{"formula": "wurtzite AlN", "sg": "P6₃mc", "case": "Ti-O pair (Ti_Al–O_N), ground-state configuration in each charge state", "xc": "DD-r2SCAN", "remark": "not checked against measurements", "relaxation volume in charge state 0 [Å3]": 5.7, "dE_f/dε for biaxial strain in the (001) plane, tension positive, q = 0 [meV/%]": -196, "strain sensitivity of the defect formation energy under [100] uniaxial tensile stress, signed minimum over orientations (q = 0) [meV/%]": -79, "strain derivative of the defect formation energy for uniaxial stress along [100] (tensile strain positive), charge state 0, maximum over defect orientations [meV/%]": -51}